First-principles data

compound; symmetry; system; method; optimized spacing between layers 1 and 2, counted from the top surface [Å]; optimized spacing between layers 2 and 3, counted from the top surface [Å]; optimized spacing between layers 3 and 4, counted from the top surface [Å]
Ir (iridium); #225; self-supporting film (orientation (100), thickness 5.01 nm), 26-atomic-layer-thick film; r2SCAN; 1.818; 1.946; 1.929